- a-SiO<sub>2</sub> slab with 4.1 surface OH per nm², reaction [C4H10O2Si]H* + MoO2Cl2 → [C4H10O2Si]MoO2Cl* + HCl at a full inhibitor layer of butyltrihydroxysilane (bound by Si(nBu)(OH)3 + H* → SiC4H11O2* + H2O; 2.8 per nm²), less one molecule per cell,, 1.45 nm² supercell, gas pressure 10 Pa: transition-state theory on r2SCAN+rVV10 (remark: not checked against measurements; an unconfirmed saddle; one patch of a glass that a learned potential made; the separated products may be too high; the slab has a lower form; with estimated vibrations) log10 of the net turnover frequency in s⁻¹ at 250 °C, neglecting competing reactions 2.3, log10 of the net turnover frequency in s⁻¹ at 400 °C, neglecting competing reactions 1.5, log10 of the net turnover frequency in s⁻¹ at 550 °C, neglecting competing reactions 1.1
- N<sub>2</sub>* → 2 N* on N-precovered Rh(111) (6.0 N/nm²), simulation cell of 1.01 nm² in the surface plane: harmonic transition-state theory on RPBE//rev-vdW-DF2 (remark: the layer has a lower arrangement that the search missed) decadic logarithm of the forward rate coefficient in s⁻¹ at 200 °C -23.3, decadic logarithm of the forward rate coefficient in s⁻¹ at 300 °C -17.2, decadic logarithm of the forward rate coefficient in s⁻¹ at 400 °C -12.9, log₁₀ of the reaction probability per gas-surface collision at 300 °C, without blocking by the layer -32.3